Task: estimate the rev-vdW-DF2 result for SiClF3_ad → SiF3_ad + Cl_ad on RhSi(011) (MnP-type, Si-terminated, axes b < a < c).
Answer: stretched Si-Cl bond length in the TS geometry (bond breaking) 2.21 Å, absolute value of the transition-state imaginary frequency, frozen slab 108 cm⁻¹, net adsorbate charge at the transition state from Bader analysis -0.34 e and zero-point energy correction to the forward activation energy -0.03 eV

Task: estimate the HSE06 result for Fe-doped tetragonal (P42/nmc) Hf0.5Zr0.5O2 with Fe on 18.8% of cation sites and compensating vacancies on 4.69% of O sites (unstressed, disorder represented by a single Hf13Zr13Fe6O61 quasirandom cell) (remark: not checked against measurements; the tetragonal cell is distorted, and is tetragonal only on average).
Answer: shortest lattice parameter of the pseudocubic cell 5.057 Å, intermediate pseudocubic lattice parameter 5.089 Å and length of the longest pseudocubic cell edge 5.144 Å

Q: What does transition-state theory on optB88-vdW//r2SCAN+rVV10 give for tetrakis(ethylmethylamido)hafnium adsorbed on a full inhibitor layer of pyridine (bound by pyridine → C5H4N* + ½ H2; 4.7 per nm²) on bare Cu(111) (1.48 nm² cell, gas at 10 Pa) (remark: not checked against measurements; with estimated vibrations)?
A: The log10 of the fractional coverage of physisorbed or chemisorbed intact molecules in equilibrium with the gas at 250 °C, not counting reactions is -8.3.

Q: What does PBE0-D3(BJ)//ωB97X-D3(BJ) give for gaseous NS (name: nitrogen monosulfide) (remark: this method's mean absolute error is over its lab check's limit)?
A: The adiabatic EA is 1.40 eV.